PbAlF5 (C2/c) by HSE06 → computed E_g (direct) 6.84 eV
KErTe2 (R-3m) by r2SCAN+rVV10 → E_form of the lowest-energy stoichiometric antisite pair 2.58 eV
boron-doped silicon grown at 1200 °C with a dopant concentration of 10^19 cm⁻³ by VASP (PBEsol with hybrid band edges) → log₁₀ of the hole density in cm⁻³ 19.00, acceptor energy level 0.0274 eV, base-10 logarithm of the equilibrium solubility in cm⁻³ 19.95, supersaturation of the dopant -0.432 eV
MoS2:Ti ([Ti] = 10^20.5 cm⁻³, growth temperature 1100 °C, anion share 0.3) by our DFT code (r2SCAN) (remark: in holes, at the solubility limit) → log₁₀(doping limit/cm⁻³) 18.02
Ni2Y2O7 (No. 227), element: Ni by PBEsol+U+V → mean linear-response U 10.24 eV, average intersite interaction V with the ligands from linear-response theory 1.56 eV, d character of the VBM (PBEsol+U+V) 2 %
HfO2: monoclinic HfO2 with 2 O added, in charge state −2, structure 3f228e by r2SCAN → energy referenced to the starting point -0.34 eV
Hg2RhU2 (No. 139) by r2SCAN → computed VBM–CBM gap 0.0 eV
Ba4O3Cl2 (No. 164) by r2SCAN → self-trapped hole (STH) binding energy 0.51 eV, hole polaron level depth (ε_pol − E_VBM) 1.58 eV
+0.45%-strained GaAs with zinc doping of 1×10¹³ cm⁻³ by VASP (r2SCAN) → binding energy (BE) 22.4 meV, RMS radius 4.22 nm
LaMgSi (P63/mmc) by r2SCAN → atomic volume 25 Å³/atom
AuPtZr (No. 63) by r2SCAN → density 14.82 g/cm3, formation energy ΔE_cp relative to the most competing phases -50 meV atom⁻¹, cohesive energy 5.91 eV/atom, density of states at the Fermi level 0.33 per eV per atom
Rh4Os5Ti8Na2(001) surface (No. 139) by r2SCAN+rVV10 → vacuum work function 2.4 eV
TcY2(110) surface (No. 140) by PBE (remark: perhaps lowered by a distortion) → surface energy γ 1.0 J/m^2
AuPdRa2 (No. 11) by r2SCAN → density 9.05 g/cm3, formation energy ΔE_cp relative to the most competing phases 0 meV atom⁻¹, cohesive energy 3.20 eV/atom, density of states at the Fermi level 0.54 per eV per atom
Cu3Y2LaSi3 (No. 187) by r2SCAN → magnetic moment 0.0 μB/atom
Hf4CS(0001) surface (No. 160) by r2SCAN → surface energy γ 1.6 J/m^2
OV⁰ with C at a back site in 3C-SiC strained by (+2%, +2%, −2%) by ΔSCF r2SCAN with transition dipole from the orbitals → inverse radiative decay rate 49.2 ns
Al2YLaO6 (No. 31) by r2SCAN → computed E_g (direct) 5.20 eV
NdNi2As2 (Pnma) by PBEsol → formation enthalpy -0.9 eV/atom
ScZrNi2Pb2 (P21/m) by r2SCAN → magnetic moment 0.0 μB/atom
ZnBa2O3 (No. 71) by r2SCAN → formation enthalpy -2.3 eV/atom
InTeBr (No. 14) by r2SCAN+rVV10 → formation enthalpy -0.7 eV/atom
L10 ZnPt(102) surface by PBE → vacuum work function 4.6 eV
InAs: the InAs(110) surface with 1 O and 1 Si added, structure d26f99 by our DFT code (PBEsol) → energy referenced to the starting point -0.67 eV